Simulation summary

When YNi3Ga2 (space group Cmmm) is calculated with PBEsol+DMFT, the max. long-lived d moment (PM state) is 0.098 μ_B, the largest instantaneous d-shell magnetic moment is 1.007 μ_B and the m*/m_band is 1.293.

When Zn2SnGeAs4 (space group I-4, no. 82) is calculated with DFT-PBEsol, the ΔHf is -0.1 eV per atom.

When Y3Rh2Ag (space group P4/mmm, no. 123) is calculated with MACE-MPA-0 (machine-learned potential), the atomic volume is 22 Å3/atom.

We ran DFT-PBEsol on Cd2HgZnS4 (space group Pmm2, no. 25) and found that its S-wave velocity of the polycrystalline material is 1.916 km/s and its ΘD (elastic) is 224.7 K.

We ran PET-OMat-S (machine-learned potential) on Re3Si (space group Pm-3n, no. 223) (remark: without LO-TO splitting) and found that its maximum zone-center phonon frequency (no LO-TO splitting) is 264 cm^-1.

When NaLiZn2I6 (space group Cm, no. 8) is calculated with PET-MAD-S 1.6 (machine-learned potential) (remark: without LO-TO splitting), the maximum zone-center phonon frequency (no LO-TO splitting) is 224 cm^-1.

We ran evGW0@r2SCAN on Zn2Cd2Se3Te (space group Pm, no. 6) and found that its calculated direct band gap is 1.406 eV.

We ran DFT-PBEsol on LaNiZnGe2 (space group I-4m2, no. 119) (at the lattice parameters of LaPdZnGe2) and found that its ρλ product along [001] is 23.58 10⁻¹⁶ Ω m².

We ran DFT (LDA) on H2AlBr5 (space group P1) and found that its calculated Eg is 3.8 eV.

When BeHgZn2S4 (space group R3m, no. 160) (-0.75% axial strain in the [1-100] direction) is calculated with DD-RSH-CAM, the calculated Eg is 2.4 eV.

We ran PET-OMat-S (machine-learned potential) on Zr2NiIn (space group P4/mmm, no. 123) and found that its ΔHf is -0.3 eV per atom.

When Ti4ZnCoN2 (space group Amm2, no. 38) is calculated with DFT-HSE06, the electronic density of states near the Fermi level (within about 0.2 eV) is 0.415 states/eV per atom.